crystal, symmetry, case, functional, remark, result
monoclinic HfO2, P21/c, La on Hf's site next to Sc on Hf's site, r2SCAN, the host may rearrange around La_Hf–Sc_Hf(0), metastable transition level above valence band (0/-1) 0.44 eV
L21 ThAu2In (111), -, "outermost layer half a layer of In, subsurface Au", r2SCAN, -, tensile surface stress averaged over directions 1.6 N/m
CaMg2Bi2, "P-3m1, no. 164", "Te atom occupying a Bi lattice site (TeBi), in the growth that favours it most", r2SCAN+rVV10 with HSE06 band edges, further charges may be stable, formation energy with Fermi level at valence band top (charge +1) -0.08 eV; formation energy with Fermi level at valence band top (charge 0) 1.03 eV
BaGa2As2, "P21/c, no. 14", "C atom occupying an As lattice site (CAs), site 4e at 0.24 0.68 0.05, in the growth that favours it most", r2SCAN+rVV10 with HSE06 band edges, further charges may be stable, formation energy with Fermi level in mid gap 2.15 eV
BiSb3O9, "P21/m, no. 11", "N atom occupying an O lattice site (NO), site 4f at 0.27 0.54 0.47, in equilibrium with the phases into which the crystal would decompose", r2SCAN with HSE06 band edges, -, formation energy with Fermi level at valence band top (charge +3) 2.10 eV; formation energy with Fermi level at valence band top (charge +2) 3.49 eV; formation energy with Fermi level at valence band top (charge 0) 4.88 eV; formation energy with Fermi level at valence band top (charge -1) 5.99 eV
ScGeSbO6, "P42nm, no. 102", Ge vacancy (VGe), HSE06, further charges may be stable, transition level above valence band (+1/0) 0.61 eV; transition level below conduction band (+1/0) 3.18 eV; transition level above valence band (0/-4) 1.77 eV; transition level below conduction band (0/-4) 2.02 eV
Ca3Ge0.095Sn0.905O, "Pm-3m, no. 221", disordered solid solution, HSE06, -, calculated band gap 0.38 eV
cubic Dy2O3, -, "As atom occupying a Dy lattice site (AsDy), site 8a at 0 0 0", r2SCAN with HSE06 band edges, -, emission width at 300 K (hole capture at charge -2) 0.62 eV